When Zr₆AlN₄ (space group No. 63) is calculated with DFT-r2SCAN, the shear modulus is 113 GPa, the Young modulus is 282 GPa, the transverse contraction ratio is 0.25, the density is 6.61 g/cm^3, the B is 189 GPa and the universal elastic anisotropy index is 0.17.
We ran DFT-r2SCAN on ZnY₃N (space group No. 63) and found that its shear modulus is 46.5 GPa, its Young modulus is 117 GPa, its transverse contraction ratio is 0.26, its density is 5.36 g/cm^3, its B is 80.0 GPa and its universal elastic anisotropy index is 0.08.